Simulation summary

crystal, space group, case, method, remark, result
pristine m-HfO₂(1̄11) surface, -, "band of the Si-O stretch of O bonded to two Hf and Si (mixed with the symmetric N-C stretch of CH3 bonded to N; one mode per cell) at the reacting site after the step SiMe2(NMe2)2 → SiMe2(NMe2)* + NMe2*, cell area 1.3 nm²", r²SCAN+rVV10, not checked against measurements; the product may have lower forms, surface-normal component of the infrared intensity per cell 14 km/mol
"H on NbSi₂(101̄2), Si-terminated and precovered with 9.8 H adatoms/nm²", -, surface cell area 1.53 nm², r²SCAN+rVV10//rev-vdW-DF2, the same calculation in rev-vdW-DF2 missed its lab check on clean surfaces, E_f [reference species: H₂(g)] -0.32 eV; change in adsorption energy relative to the clean surface (positive = weaker binding) 0.22 eV
bare amorphous Al2O3, -, "C atom (in C2H3O2; bonded to 2 O and C) of reacted acetic acid (split into C2H3O2 (on Al) and H (on O)), coverage 0.90 per nm²", HSE06 ΔSCF on r²SCAN+rVV10 geometries, "one small patch, and a learned potential made the glass; other products may be lower; less sure, as electrons probably drifted into a level that the hole pulls down", BE(C 1s) relative to E_vac of the surface prior to adsorption (single-line experimental calibration) 294.82 eV
interface-adjacent In vacancy in the Al₂O₃/In₀.₅Ga₀.₅As(001) heterostructure with a cation-terminated In₀.₅Ga₀.₅As surface, -, "3.3 Å into the In0.5Ga0.5As from interface 2, the lower cation-terminated (001) face of In0.5Ga0.5As against Al2O3, at a site bonded to 4 As", HSE06 hybrid DFT, one site in one model; the defect moves or rebonds away from this site; this method missed its lab check, "isotropic 75As hyperfine splitting constant of the atom bearing the most spin density, in the 0 charge state 90.6 MHz"
4H-SiC, -, "Si-Cl pair (Si_C–Cl_C), 4H polytype, charge +2, spin 1/2, on the hexagonal site of C and the quasi-cubic site of C, about Cs symmetry, nucleus: C with 4 Si at 1.84 to 1.88 Å, 1.84 Å from the atom with the most spin, mean of 2 alike", PBEsol on HSE06 geometries, -, ¹³C Fermi contact term a 21.2 MHz; ¹³C anisotropic hyperfine parameter b (A∥ = a + 2b) 1.62 MHz; spin-up minus spin-down electron count in the atom's Voronoi cell 0.025 electrons
reaction AlH(CH₃)₂* + CuCl* → AlH(CH₃)₂Cl* + Cu* on Al/Cu-terminated η2-CuAl(001) (axes b < c < a), -, -, optB88-vdW//rev-vdW-DF2, this method puts whole depositions too far uphill, ΔE of reaction with adsorbates at infinite separation 0.10 eV
"hydroxylated monoclinic ZrO2(001), with 7.5 bridging OH per nm², after replacing 1.9 OH per nm² by Cl", -, 1.07 nm² cell, r²SCAN+rVV10, -, "vacuum level offset between the modified and unmodified surfaces (modified minus unmodified), referenced to the bulk-like region of the slab 0.65 eV"
RuSi, Pm3̄m, "freestanding 2.27-nm-thick (110)-oriented thin film, conduction along [11̄0] at 300 K, 11 atomic planes thick", PBEsol on rescaled r²SCAN geometries, not checked against measurements, width-normalised ballistic conductance for a chemical potential shift of -0.2 eV 14.2 G₀/nm; width-normalised ballistic conductance for a chemical potential shift of -0.1 eV 13.8 G₀/nm; width-normalised ballistic conductance for a chemical potential shift of +0.1 eV 12.4 G₀/nm; width-normalised ballistic conductance for a chemical potential shift of +0.2 eV 11.7 G₀/nm
reconstructed a-SiO₂ surface with F, -, "one impact of a neutral 25 eV Ar atom, incident along the normal, aimed at a point 0.1 Å from the highest atom, which is F, on a line that passes 0.10 Å from F 0.8 Å above the top and 1.02 Å from Si 0.4 Å below the top, slab at 0 K, at the moment of the greatest force on the projectile", r²SCAN molecular dynamics, "the total energy wasn't well conserved; one trajectory, not a mean; a learned potential made the glass", E_kin of the projectile 10.24 eV
interstitial oxygen near the HfO₂/Si(001) heterointerface, -, "0.9 Å into the Si from interface 2, the lower (001) face of Si against HfO2, bonded to 2 Si at charge 0, bonded to 2 Si at charge -2, Fermi level at the VBM of Si, against O2 molecules", r2SCAN meta-GGA, one site in one model; not checked against measurements, ΔHf (q = 0) -3.59 eV
"a rearranged form of bare β-Si3N4(0001), after adsorbing 1.3 HF per nm²", -, 1.50 nm² cell, r²SCAN+rVV10, -, "vacuum level offset between the modified and unmodified surfaces (modified minus unmodified), referenced to the bulk-like region of the slab -0.39 eV"
bare Rh(111), -, "band of the symmetric Rh-Al stretch of Al bonded to two C and three Rh (mixed with the motion of the slab's own bonds; one mode per cell) at the reacting site before the step Cl* + AlMe2* → AlMe2Cl (earlier: AlMe2Cl monomer dissociates at its bond to Cl), 1.0 nm² cell", rev-vdW-DF2, such values missed their lab check in r2SCAN+rVV10, band position (harmonic approximation) 296 cm^-1
6-cation-layer rutile (P42/mnm) TiO₂(110) slab in vacuum, -, "2×1 in-plane supercell, bare slab, 1 Ba replacing Ti plus 1 O vacancy in a 38 Å² cell, dopants in the film's middle layers", PBEsol on r²SCAN+rVV10 geometries, not checked against measurements, solution energy (taking up rock-salt BaO and giving off rutile TiO2) 0.797 eV per Ba; vacuum-level step change abs(ΔE_vac(doped) − ΔE_vac(undoped)) 0.60 eV
"the aqueous conversion of [Fe(C2H7O7P2)(H2O)5]⁺ (octahedral, quintet, ligand bound by 1 phosphoryl O, protonated at alcohol O and phosphoryl O ×3) to [Fe(C2H7O7P2)(H2O)4]⁺ (octahedral, quintet, ligand bound by 2 phosphoryl O, protonated at alcohol O and phosphoryl O ×3)", -, "balanced by liquid water; ligand, in any protonation state: 1-hydroxyethane-1,1-diphosphonate", ωB97M-V/SMD//B3LYP-D4 with no outer waters, not checked against measurements, ΔG°(25 °C) -10.6 kJ mol⁻¹
SiH(CH₃)₃* to SiH(CH₃)₂* + CH₃* conversion on an acac-precovered Ru(0001) surface (2.5 acac per nm²), -, "1.59 nm² cell, acac: acetylacetonate", rev-vdW-DF2, the saddle has no imaginary mode on a rigid slab; DFT didn't follow the whole path; an earlier saddle may be higher, stretched C-Si bond length in the TS geometry (bond breaking) 3.09 Å; net charge on the adsorbate at the saddle point (Bader partitioning) -0.07 e; zero-point energy contribution to the forward activation barrier -0.07 eV
amorphous oxide with a metal composition of In:Ga:Zn = 3:2:1, -, "In atom (with a share of the trapped electrons; neighbours O at 2.15, 2.23, 2.23 and 2.33 Å; nearest metal Zn at 2.97 Å; 1.74 Å from the defect) at an O vacancy (charge 0; the missing O was bonded to 1 In, 1 Ga and 2 Zn; nearest metals In at 1.7 Å, Zn at 1.9 Å, Zn at 2.2 Å, Ga at 2.6 Å and In at 3.6 Å)", LAK ΔSCF on r²SCAN geometries, not checked against measurements; a learned potential made the glass; includes a lasting rearrangement of the glass, XPS chemical shift ΔEb of the In 3d level relative to its mean in the defect-free film -0.34 eV